Simulation summary

Q: What does PET-OMat-S (machine-learned potential) give for A15 Nb3Au?
A: The frequency of the lowest Γ-point optical mode (negative values denote imaginary frequencies) is 65.62 cm-1.

Q: What does SevenNet-l3i5 (machine-learned potential) give for PtIrGeSi [#6]?
A: The frequency of the lowest Γ-point optical mode (negative values denote imaginary frequencies) is 35.27 cm-1.

Q: What does DFT (PBEsol) give for CoCuAl2 [#123]?
A: The frequency of the lowest Γ-point optical mode (negative values denote imaginary frequencies) is 156.9 cm-1.

Q: What does SevenNet-l3i5 (machine-learned potential) give for Pb2ZrSnO6 [Pmm2]?
A: The frequency of the lowest Γ-point optical mode (negative values denote imaginary frequencies) is -60.76 cm-1.

Task: estimate the PBE+D3(BJ) result for SnSSe [#164] (biaxial ε∥ = -1.6%, (0001) plane).
Answer: frequency of the lowest Γ-point optical mode (negative values denote imaginary frequencies) 26.90 cm-1

Task: estimate the PET-OMAD-S (machine-learned potential) result for Pd6Ge2Si [#174].
Answer: frequency of the lowest Γ-point optical mode (negative values denote imaginary frequencies) 51.39 cm-1

Task: estimate the PBE+D3(BJ) result for NiClI [#160].
Answer: frequency of the lowest Γ-point optical mode (negative values denote imaginary frequencies) 110.4 cm-1

Q: What does SevenNet-l3i5 (machine-learned potential) give for InAlZnO4 [#160]?
A: The frequency of the lowest Γ-point optical mode (negative values denote imaginary frequencies) is 90.75 cm-1.

Q: What does SevenNet-0 (machine-learned potential) give for RuNiCu4Al6 [P2/m]?
A: The frequency of the lowest Γ-point optical mode (negative values denote imaginary frequencies) is -64.33 cm-1.

Q: What does DFT (LDA) give for silver(II) oxide [#131]?
A: The frequency of the lowest Γ-point optical mode (negative values denote imaginary frequencies) is 120.4 cm-1.

Task: estimate the DFT (LDA) result for hcp lanthanum [#194] (biaxial ε∥ = -1.6%, (0001) plane).
Answer: frequency of the lowest Γ-point optical mode (negative values denote imaginary frequencies) 23.05 cm-1

Task: estimate the DFT (PBEsol) result for a sheet of NiCl2 (-1.2% biaxial strain in its plane).
Answer: frequency of the lowest Γ-point optical mode (negative values denote imaginary frequencies) 175.4 cm-1

Task: estimate the PET-OMAD-S (machine-learned potential) result for Al2Mo [#164].
Answer: frequency of the lowest Γ-point optical mode (negative values denote imaginary frequencies) 176.4 cm-1

Q: What does PBE+SOC give for Na2F [P-3m1]?
A: The frequency of the lowest Γ-point optical mode (negative values denote imaginary frequencies) is 89.31 cm-1.

Q: What does DFT (PBE) give for Al4PN3 [#215]?
A: The frequency of the lowest Γ-point optical mode (negative values denote imaginary frequencies) is 238.4 cm-1.

Task: estimate the Tersoff (force field) result for silica [#182] (biaxial ε∥ = -1.2%, (0001) plane).
Answer: frequency of the lowest Γ-point optical mode (negative values denote imaginary frequencies) -185.0 cm-1

Q: What does MACE-MPA-0 (machine-learned potential) give for lithium niobate-type magnesium titanate?
A: The frequency of the lowest Γ-point optical mode (negative values denote imaginary frequencies) is 227.4 cm-1.

Q: What does DFT (PBE) give for Al5NP4 [#44]?
A: The frequency of the lowest Γ-point optical mode (negative values denote imaginary frequencies) is 109.5 cm-1.

Task: estimate the DFT (LDA) result for gamma-titanium aluminide [#123] (biaxial ε∥ = -1.2%, (100) plane).
Answer: frequency of the lowest Γ-point optical mode (negative values denote imaginary frequencies) 279.7 cm-1

Task: estimate the DFT (PBE) result for LiWO3 [#167].
Answer: frequency of the lowest Γ-point optical mode (negative values denote imaginary frequencies) -63.82 cm-1

Task: estimate the PET-MAD-S 1.6 (machine-learned potential) result for PdIn [Pm-3m] (+1% biaxial strain in the (001) plane).
Answer: frequency of the lowest Γ-point optical mode (negative values denote imaginary frequencies) 129.1 cm-1

Task: estimate the DFT (PBEsol) result for Li2GaPTe [#123].
Answer: frequency of the lowest Γ-point optical mode (negative values denote imaginary frequencies) 32.10 cm-1

Q: What does PET-OMAD-S (machine-learned potential) give for CaGaGeH [#156]?
A: The frequency of the lowest Γ-point optical mode (negative values denote imaginary frequencies) is 143.3 cm-1.

Task: estimate the PET-MAD-S 1.6 (machine-learned potential) result for Pb5S2Te3 [#139].
Answer: frequency of the lowest Γ-point optical mode (negative values denote imaginary frequencies) -83.85 cm-1